DFT results

At the optB88-vdW level, NiClI (R3m) shows a largest spin moment on one atom of 1.341 μB.
At the PBE level, vacancy-ordered double perovskite Cs2TeCl6(111) (18.7 Å thick layer) shows a surface energy of 0.05 J/m².
At the optB88-vdW level, Pb substituting for Cd in Pt3Cd (Pm-3m) (1 in 8) shows a density of states within about 0.4 eV of the Fermi level of 0.805 states/eV per atom.
At the PET-OMat-S (machine-learned potential) level, BiLiMg (F-43m) shows a volume of 23.5 Å³ per atom.